DFT results

r²SCAN0 gives rhombohedral Cd3HgS2Se2 (space group R3m, no. 160) a computed E_gap of 2.0 eV.